First-principles data

the orthorhombic Ag2SbTe2Se (110) surface (Cmc2_1, no. 36) (12.4 Å thick film) was studied in DFT (PBEsol), where its density of states within about 0.2 eV of the Fermi energy equals 0.463 states/eV per atom.

the monoclinic AgPd6Fe2 (100) surface (C2/m, no. 12) (8.1 Å thick film) was studied in DFT-LDA, where its density of states within about 0.2 eV of the Fermi energy equals 0.695 states/eV per atom, its degree of spin polarisation around E_F equals -45.35 % and its highest spin moment of any atom equals 3.223 μB.

the monoclinic wolframite-type WCuO4 (010) surface (5.5 Å thick film) was studied in HSE06 hybrid DFT (remark: not the ground state), where its magnetic moment equals 0.17 Bohr magnetons per atom.

P substituting for N (next to 3 Mg, 1 Ti and 2 Zr) in Mg2ZrTiN4 (P2/m) (1 in 16) was studied in HSE06 hybrid DFT, where its substitution energy E_sub equals 3.43 eV.

Within DFT (PBEsol), Ba2AgZn3 (Fmmm) is found to have a density of states within about 0.4 eV of the Fermi energy of 0.682 states/eV per atom.

SrZrCu10 (Pmmm) was studied in r2SCAN meta-GGA, where its unit-cell edge length a equals 4.004 Å, its unit cell dimension b equals 5.028 Å and its unit-cell parameter c equals 8.720 Å.

The (110) surface of CrRu5Al4 (P4/mmm) (8.4 Å film) was studied in r²SCAN+rVV10, where its density of states within about 0.2 eV of the Fermi energy equals 0.800 states/eV per atom, its degree of spin polarisation around E_F equals 18.73 % and its highest spin moment of any atom equals 2.757 μB.

Within r2SCAN meta-GGA, the monoclinic RuMo (100) surface (C2, no. 5) (10.5 Å thick film) is found to have a specific surface energy of 2.84 J m⁻².

Within HSE06 hybrid DFT, the (11-20) surface of Hf2Ni3CuAl2 (P3m1) (6.1 Å film) (remark: doubtful: it includes the strain energy of another functional's geometry) is found to have a specific surface energy of 2.21 J m⁻².

LuOF (R-3m) was studied in r2SCAN meta-GGA, where its average volume per atom equals 12.4 Å3/atom.

Within r2SCAN meta-GGA, V_Mg[0] (next to 2 In and 10 Mg) in monoclinic InMg7 (C2/m, no. 12) (In-rich case, periodic cell with 32 atoms) is found to have a defect formation energy of 0.75 eV.

Hf_Ta (next to 2 Ta and 6 W) in orthorhombic W13Ta3 (Amm2, no. 38) (substitution level 1/6) was studied in r2SCAN meta-GGA, where its substitution energy E_sub equals 0.54 eV.

Within AM05, tetragonal Pd2SrSi2 (I4/mmm, no. 139) (remark: doubtful: it includes the strain energy of another functional's geometry) is found to have a ΔH_f of -0.80 eV atom⁻¹.

Ti2PtSe6 (P-31m) was studied in rev-vdW-DF2, where its average volume per atom equals 22.0 Å3/atom.

the tetragonal Ru2HfSi2 (100) surface (I4/mmm, no. 139) (4.0 Å thick film) was studied in r2SCAN meta-GGA, where its average nearest-neighbour interatomic distance equals 2.446 Å, its geometric slab thickness excluding atomic radii equals 2.536 Å and its shortest interatomic contact equals 2.362 Å.

V_S[0] (next to 2 Cd and 4 Sn) in tetragonal SnCd4S5 (I4/mmm, no. 139) (50-site supercell, all Δμ = 0 relative to the elemental phases) was studied in r²SCAN+D3(BJ)-ATM, where its defect formation energy equals 1.67 eV.

orthorhombic AuLa2 (Pnma, no. 62) was studied in WC, where its density of states within about 0.4 eV of the Fermi energy equals 1.043 states/eV per atom.

Within r2SCAN meta-GGA, the (100) surface of LaNiGe (P4/nmm) (8.4 Å film) is found to have a work function of 2.78 eV.

Within r2SCAN meta-GGA, Ta substituting for Nb in Nb4NiAs (P4/mcc) (1 in 16) is found to have a density of states within about 0.4 eV of the Fermi energy of 0.805 states/eV per atom.

rhombohedral TcAg2I6 (R-3, no. 148) was studied in r²SCAN+rVV10, where its average volume per atom equals 31.6 Å3/atom.

Within DFT (PBEsol), the (100) surface of Re3Ru (Imm2) (6.8 Å film) is found to have a density of states within about 0.2 eV of the Fermi energy of 0.705 states/eV per atom.

Within HSE03, tetragonal GaZnHf4 (P4/mcc, no. 124) is found to have a calculated VBM–CBM gap of 0.00 eV.

Within AM05, tetragonal AlPt3 (P4/mbm, no. 127) is found to have a density of states within about 0.4 eV of the Fermi energy of 0.549 states/eV per atom.

Within HSE06 hybrid DFT, In_Au in monoclinic AuPd2Pt (C2/m, no. 12) (substitution level 1/9) is found to have a density of states within about 0.4 eV of the Fermi energy of 0.819 states/eV per atom.

Lu_Y (site 2 of 2) in C-type Y2O3 (substitution level 1/16) was studied in HSEsol, where its calculated widest gap in the density of states around E_F equals 5.616 eV and its calculated energy separation between the highest filled and lowest empty states equals 5.616 eV. In the lab, undoped Y2O3 (cubic, Ia-3) shows a band gap of 5.6 eV.

orthorhombic Ge5Si2 (Imma, no. 74) was studied in r2SCAN meta-GGA, where its unit-cell edge length a equals 3.967 Å, its unit cell dimension b equals 27.75 Å and its unit-cell parameter c equals 5.595 Å.

Within DFT-LDA, TiRuTaVO8 (Imm2) (remark: doubtful: it includes the strain energy of another functional's geometry) is found to have an enthalpy of mixing ΔH_mix from the Imm2 end members Ti2TaVO8 and Ru2TaVO8 of 26.10 meV atom⁻¹.

the monoclinic Ni6Pt2Fe (100) surface (C2/m, no. 12) (7.7 Å thick film) was studied in optPBE-vdW (remark: doubtful: it includes the strain energy of another functional's geometry), where its specific surface energy equals 2.23 J m⁻².

Within DFT-LDA, Mg_Sn[0] (site 2 of 2) in triclinic SnMgSb (P1, no. 1) (24-site supercell, all Δμ = 0 relative to the elemental phases) (remark: doubtful: it includes the strain energy of another functional's geometry) is found to have a defect formation energy of 0.31 eV.

V_Co[0] in rhombohedral Sn2Co2CuAg3 (R-3m, no. 166) (32-atom simulation cell) was studied in vdW-DF-C09 (remark: doubtful), where its net spin magnetization integrated over the cell equals 0.854 μB.

As_Ga[0] (site 2 of 4) in monoclinic Ga4In2As5Sb (Pm, no. 6) (24-atom simulation cell) was studied in HSE06 hybrid DFT, where its calculated energy separation between the highest filled and lowest empty states equals 0.000 eV.

Within r²SCAN+SOC, the (100) surface of CaPtCuGa2 (P4/nmm) (6.4 Å film) (remark: doubtful) is found to have a density of states within about 0.2 eV of the Fermi energy of 0.368 states/eV per atom.